DFT results

Formula; Symmetry; Case; Functional; Density of states within about 0.2 eV of the Fermi energy [states/eV per atom]; Average electron speed at the Fermi level [10⁵ m/s]; Strain energy Es [meV per atom]; Average in-plane stress (tensile positive) [GPa]
L12 TiAl₃; Pm3̄m; +0.5% (001) biaxial strain; HSE06 hybrid DFT; 0.495; 5.831; 0.493; 1.084